[r²SCAN+rVV10] (71-2)-oriented In2ZnAg2S5 surface (space group Cm, no. 8): surface energy per unit area = 0.58 J m⁻²
[DD-r²SCANH with spin-orbit coupling] tetragonal silver gallium sulfide: theoretical energy gap = 2.60 eV [experiment: band gap = 2.7 eV (300 K, thermal gap)]
[r²SCAN+rVV10] (011)-oriented GaPd2Ba surface (space group Pnma, no. 62): work function φ = 1.95 eV
[r²SCAN+D4] hafnium pentatelluride (space group Cmcm, no. 63): ΔEf = -0.51 eV per atom
[r2SCAN] Mo7Nb3 (space group P4/mmm, no. 123): weighted surface energy of the Wulff shape = 3.00 J m⁻², degree of flatness of the equilibrium particle shape = 1, elongation of the Wulff shape = 1.02, sphericity of the Wulff shape = 0.95, formation energy of a 5 nm nanoparticle = 0.277 eV per atom
[r2SCAN] ZrCu2Al5 (space group I4/mmm): net magnetization = 0.00 Bohr magnetons per atom
[r²SCAN+rVV10] (111)-oriented rubidium hexafluorosilicate surface (space group Fm-3m, no. 225): semilocal EA = -0.26 eV, E_vac − E_VBM (semilocal DFT) = 8.11 eV
[HSE06] CdLaRbS3 (space group Cmcm, no. 63): theoretical smallest valence-to-conduction band separation at the same k-point = 3.51 eV